Calculated properties

Q: What does r²SCAN+rVV10 give for a (100)-oriented Sr2GeSe2S2 surface [#40] (a half layer of Sr termination above Se)?
A: The specific surface energy is 0.62 J/m2.

Task: estimate the r2SCAN meta-GGA result for a (110)-oriented surface of AgTiO(AsO4) [#15] (O termination above AgOAs).
Answer: specific surface energy 0.69 J/m2

Q: What does r2SCAN meta-GGA give for a (11-1)-oriented CsSbO2 surface [#15] (O termination above Sb)?
A: The specific surface energy is 0.29 J/m2.

Task: estimate the r2SCAN meta-GGA result for the (30-1) surface of CuMg9O10 [C2/m] (ending in CuMg9O10 over CuMg9O10).
Answer: specific surface energy 1.03 J/m2

Q: What does r2SCAN meta-GGA give for a (010)-oriented Gd3GaO6 surface [#36] (2 O termination above O and 3 Gd)?
A: The specific surface energy is 1.68 J/m2.

Task: estimate the r2SCAN meta-GGA result for a (001)-oriented surface of bismuth orthoniobate (BiNbO4) [#2] (O termination above Bi).
Answer: specific surface energy 0.61 J/m2

Q: What does r2SCAN meta-GGA give for a (110)-oriented Zr8C3N2 surface [#12] (2 Zr termination above CN)?
A: The specific surface energy is 2.16 J/m2.

Task: estimate the r2SCAN meta-GGA result for a (101)-oriented tetragonal pentamolybdenum trisilicide surface (Mo termination above Si).
Answer: specific surface energy 2.44 J/m2